With r2SCANh, we obtain for Hf<sub>2</sub>TiO<sub>6</sub> in Pca2<sub>1</sub> a static relative permittivity of 29.6.
Calculations on Cu<sub>2</sub>MgGeTe<sub>4</sub> in I-42m (temperature: 600, bands: hse06, carriers: electrons, doping: 19) with phonons at Γ and the response to a field (r2SCAN) yield a total (electronic + ionic) dielectric constant passed to AMSET of 14.2 and an effective polar optical phonon energy ħω_po of 28 meV.
Calculations on Fe2PdF6 in P42/mnm with r2SCAN+U yield a ΔE<sub>f</sub> of -2.16 eV atom⁻¹.
With r2SCAN+DMFT at 600 K with a fixed double counting, we obtain for ScMnCo4Al2 in P4/mmm (double counting: fixed, bands: r2scan, kelvin: 600) (remark: sensitive to the assumed scattering) a DMFT power factor in the paramagnetic state at 600 K of 3.7 μW/(cm K²).
Calculations on zinc-blende Ge<sub>0.5</sub>Si<sub>0.5</sub> (temperature: 300) with PBEsol yield a largest principal value of the PBEsol BTE lattice thermal conductivity tensor at room temperature of 113.89 W m⁻¹ K⁻¹, an orientation-averaged κ<sub>ph</sub> at room temperature with all elements monoisotopic, from PBEsol Boltzmann transport of 155.40 W m⁻¹ K⁻¹, a 4ph share of the total scattering rate of heat-carrying phonons in a PBEsol phonon BTE calculation at room temperature of 16.0 %, a MFP above which phonons contribute half of κ<sub>L</sub> at room temperature from the Boltzmann transport equation with PBEsol of 892.1 nm, a phonon thermal conductivity in the a direction at room temperature from the BTE with PBEsol force constants of 113.89 W m⁻¹ K⁻¹ and a b-axis lattice thermal conductivity κ<sub>lat</sub> at room temperature (PBEsol, phonon BTE) of 113.89 W m⁻¹ K⁻¹.
Calculations on Au5CdSi in Cmcm with r²SCAN yield a ΔE<sub>f</sub> of 0.01 eV atom⁻¹.
With r²SCAN, we obtain for LiBa4Ge2ON5 in P1 a B<sub>0</sub> of 69 GPa.
Calculations on Tl<sub>2</sub>Ca<sub>2</sub>Pb<sub>2</sub>Mg<sub>3</sub>Ge<sub>4</sub>S<sub>16</sub> in I-42d with HSE06 yield a computed band gap E<sub>g</sub> of 3.21 eV.
Calculations on LiNi2H4 in Cmcm (spin-orbit: if heavy) with isotropic Eliashberg theory in r2SCAN yield an isotropic Eliashberg T<sub>c</sub> (r2SCAN, SOC-corrected where applicable) of 0.0 K.
Calculations on K<sub>11</sub>Bi<sub>5</sub>O<sub>12</sub> in Cm with r2SCAN+rVV10 yield a rigidity modulus of 17 GPa and a modulus of elasticity of 43 GPa.
Calculations on BSb in P6<sub>3</sub>mc with r²SCAN yield a computed band gap E<sub>g</sub> of 0.97 eV.
Calculations on half-Heusler LaPtBi in F-43m with HSE06 yield a computed band gap E<sub>g</sub> of 0.00 eV.
Calculations on PaOsGe in Pnma with r2SCAN, from the Fermi surface yield an average Drude plasma frequency of 1.89 eV.
Calculations on DyInI<sub>3</sub>Cl in P2<sub>1</sub>/c with r2SCAN+rVV10 yield a cell volume per atom of 38.7 Å3/atom.
Calculations on AcPSe<sub>3</sub> in P2<sub>1</sub>/m with r2SCANh yield an optical dielectric constant of 7.29, a lowest optical phonon frequency ω<sub>opt</sub>(Γ) of 39 cm⁻¹ and a wavenumber of the highest vibrational mode at the Brillouin zone center with TO–LO splitting of 387 cm⁻¹.
Calculations on a (118)-oriented Sr<sub>2</sub>Pt<sub>7</sub>AlAs<sub>3</sub> surface in I-4m2 with r²SCAN yield a specific surface energy of 1.02 J m-2.
Calculations on Cs<sub>5</sub>SnP<sub>3</sub> in Pnma with DD-r2SCANH with spin-orbit coupling yield a computed band gap E<sub>g</sub> of 2.01 eV.
With Boltzmann equation in PET-MAD, on a structure that the potential relaxed and DFT didn't, we obtain for AgCu<sub>2</sub>TaTe<sub>4</sub> in P-42m (temperature: 300) a relative coherence contribution to the lattice thermal conductivity at room temperature (BTE, machine-learned potential) of 1.56 %, a relative contribution of four-phonon processes to the scattering of heat-carrying modes at room temperature, from the Boltzmann transport equation with a machine-learned potential of 16.8 %, a phonon mean-free-path at a normalised accumulated thermal conductivity of 0.5 at room temperature (Peierls–Boltzmann equation, ML interatomic potential) of 103.2 nm, a κ<sub>lat</sub> (a axis, 300 K, MLIP-BTE) of 3.49 W m⁻¹ K⁻¹, a κ<sub>lat</sub> along the b axis at room temperature from the phonon Boltzmann equation with a machine-learned potential of 3.49 W m⁻¹ K⁻¹ and a lattice thermal conductivity along the c axis at room temperature (BTE, MLIP) of 2.53 W m⁻¹ K⁻¹.
With r²SCAN, we obtain for K<sub>3</sub>NaO in Cmcm a theoretical density of 1.21 g cm⁻³ and an atomisation energy per atom of 1.98 eV atom⁻¹.
Calculations on HfNbBi<sub>2</sub> in P4mm with r2SCAN+D4 yield a B<sub>0</sub> of 45 GPa.
With G₀W₀@r2SCAN, we obtain for KNaS in Pnma a smallest direct quasiparticle gap from G0W0 on top of r2SCAN of 4.67 eV and a difference between the direct and fundamental band gaps (G0W0 from r2SCAN) of 0.00 eV.
With r2SCAN+U, we obtain for Sr3LaAgMn2O9 in P3 (remark: the magnetic order is undecided) a magnetic moment of 0.00 μ_B/atom.
Calculations on CaYSe2 in P4/mmm with r²SCAN yield a cell volume per atom of 24.7 Å3/atom.
Calculations on LaGdCuO4 in Pbcm with r2SCAN+U yield a theoretical density of 7.59 g cm⁻³ and a formation energy with respect to competing phases of 10 meV atom⁻¹.